At the kinetic Monte Carlo on the mean of r²SCAN and BEEF-vdW level, oxygen on Pd_ML/Au(111) exposed to 1 L O$_2$ at 700 K shows an oxygen coverage of 0.01 ML.
According to HSE06 with spin–orbit coupling, the boron dopant replacing silicon at site 1 of atomic plane 5 (coordinated by 4 Si) at the interface between silicon and amorphous Ti$_{0.50}$Si$_{0.50}$, wide sample 1 has a segregation energy from the bulk of -1.04 eV and a shift of the electron barrier of 0.502 eV.
According to the mean of r²SCAN and BEEF-vdW, O/W(110) after exposure to 30 L of O$_2$ at 400 K has an adsorption energy of the last O atoms of -3.76 eV and a mean O adsorption energy of -3.95 eV.
According to r2SCAN, a Σ3 (112) twin boundary in molybdenum has a boundary energy of 0.678 J/m², an excess volume of 0.0680 Å and a specific resistance of 0.586 fΩ m².
At the LDA (SIESTA, on a learned potential's structure, single-ζ, mesh ang: 28, transmission mesh ang: 130) level, a Σ17(223) grain boundary in Cu with O in hole 1 shows a specific resistance of 0.48 fΩ m².
According to kinetic Monte Carlo on the mean of r²SCAN and BEEF-vdW, O/Nb(110) after exposure to 3 L of O$_2$ at 350 K has an oxygen coverage of 0.31 ML.
According to r²SCAN (our DFT code, on VASP's structure), As for Si in plane 1 (site 3, with 6 Ti and 2 Si as neighbours) at a contact of amorphous Ti0.50Si0.50 on Si, sample 11 has a segregation energy from the bulk of -0.92 eV and a shift of the electron barrier of 0.001 eV.
According to CCSD(T) at the basis limit, the reaction between HF and the H$_2$Si group in an H-passivated Si$_4$O$_4$ ring cluster has a barrier of 0.832 eV and a reaction energy of -0.374 eV.